- amorphous-phase TeO₂, reaction Te-O + NH3 → Te-NH2 + H-O of one molecule with one Te-O bond, at one 1.95 Å bond picked for a low transition state, with the attacked Te bonded to 4 O, and the leaving O to 2 Te at an angle of 134° to the bond, before the molecule comes: r²SCAN+rVV10 (remark: a learned potential made the glass) QTAIM charge of the attacked Te center 2.31 e, q_Bader(leaving O) -1.13 e